Computed values

formula; symmetry; system; functional; remark; electron effective mass m* [mₑ]
calomel (HgCl); -; (100)-plane biaxial strain: +2%, cell clamped out of plane; r2SCAN+D3(BJ); doubtful; 0.78
Al2YLuO6; P3m1; -; DFT (PBEsol); -; 0.37
ordered Sc0.25Ga0.25Al0.5N; P-42m; +1.5% [001]/[100] shear strain; DFT (PBE); -; 0.31
ordered Ba0.5Sr0.5TiO3; Fm-3m; -1.5% uniaxial deformation along [111]; BLYP; -; 0.57
orthorhombic CaBr2; -; (100)-plane biaxial strain: +2.4%, cell clamped out of plane; vdW-DF-cx; -; 0.83
CdSc2Te4; I-4; -; r2SCAN meta-GGA; doubtful; 0.57
Ruddlesden-Popper Sr2TiO4; I4/mmm; -2% (110) biaxial strain; DFT (PBE); doubtful; 0.62
Sr2SCl2; Ibam; -; DFT (PBE); -; 0.46
In4Ga4SSe7; P3m1; at 4 GPa; PBE+D3(BJ); -; 0.09
Cu2PbO2; C2/c; +2.25% [001]/[010] shear strain; mBJ; -; 0.46
GeSi2N4; Pm; (001)-plane biaxial strain: +3%, cell clamped out of plane; GFN1-xTB (tight binding); -; 0.77
ordered GeS0.5Te0.5; Cm; -1.2% uniaxial deformation along [100]; rev-vdW-DF2; doubtful; 0.18
HfSiO4; R-3m; -; r2SCAN meta-GGA; -; 0.87
Hf3SnO8; Amm2; -; DFT-LDA; -; 0.53
Ti2Si3C5; P3m1; -; DFT (PBEsol); doubtful; 0.91
CaZn3O4; I-42m; -; DFT-LDA; -; 0.27